oxygen vacancy near the a-HfO$_{2}$/a-InGa$_{3}$Zn$_{2}$O$_{8}$ interface, 1.7 Å into the amorphous InGa3Zn2O8 from interface 2, total charge +1, reaction: H in the O vacancy → the vacancy + H on a nearby anion by HSE06 (remark: one path at one site in one model; not checked against measurements) => energy of reaction (final minus initial state) -0.35 eV
Si$_{3}$N$_{4}$, recoil event initiated on the silicon sublattice, β-Si$_{3}$N$_{4}$ structure, PKA coordinated by 4 N, 182-atom supercell, 0 K, recoil direction [-0.9 -0.1 1 -0.09], 56° from the direction to a bonded neighbor, impact parameter 1.3 Å with the N atom 3.0 Å ahead, single trajectory at a PKA energy of 81 eV by r2SCAN molecular dynamics => time at which the potential energy reaches its maximum 67.3 fs, displacement of the primary knock-on atom from its lattice site at maximum potential energy 6.81 Å, minimum N–N distance reached in the cell 1.67 Å, minimum N–Si distance reached in the cell 1.34 Å, minimum Si–Si distance reached in the cell 1.66 Å
non-crystalline Ga-Zn oxide of metal composition Ga:Zn = 5:1, O atom (bonded to 2 Ga and 1 Zn; to 3 Ga and 1 Zn without the defect; 2.33 Å from the defect) at an O vacancy holding one H (charge -1; as H on metal; the missing O was bonded to 2 Ga and 2 Zn; nearest metals Ga at 1.4 Å, Ga at 1.7 Å, Ga at 2.1 Å, Ga at 3.0 Å and Ga at 3.6 Å) by r²SCAN (remark: not checked against measurements; a learned potential made the glass; metals trap two of the electrons, and in HSE06 such forms are almost never as stable as charge +1; without the cell's charged background, about 0.2 eV higher per unit of positive charge; with the core hole its sign may differ) => O 1s binding energy shift in the initial-state approximation, relative to the O mean in the pristine film -0.38 eV, initial-state O 1s core-level binding energy shift relative to the same atom in the defect-free structure -0.47 eV
interstitial C in a stack of orthorhombic Hf0.5Zr0.5O2 between TiN(111) electrodes with 5.6 more O per nm², 1.4 Å from the electrode's outer plane at interface 1, 6.3×10¹³ per cm² by PBEsol (remark: one site in one model; the defect moves or rebonds away from this site; the oxide holds a little charge at the Fermi level; only its sign was checked against measurements) => change in electron barrier height, ΔΦ$_{B}$,n (positive = higher EWF) 0.12 eV